DFT results

MgNiBN [P4/nmm] by r²SCAN => principal component of the electric field gradient at the nitrogen site -2.01 ×10²¹ V/m², quadrupole asymmetry parameter for nitrogen 0.00, magnitude of e²qQ/h at the N site 0.996 MHz, position of the highest-frequency peak in the nitrogen NQR spectrum 0.747 MHz
Mg5Rh2AgIn2 [P4/mbm] by r²SCAN => bulk resistivity times mean free path along the axis where the product is largest 35.3 ×10⁻¹⁶ Ω m²
PrRh2Sn4 [Pnma] by r²SCAN => per-atom electron population of the occupied Sn(5p) states 2.5, mean energy of the filled tin 5p states measured from the Fermi level -3.41 eV
Mg2NbPt3 [P4/mmm] by r²SCAN => first-neighbor distance r(Mg–Pt) 2.72 Å, first-neighbor distance r(Nb–Pt) 2.81 Å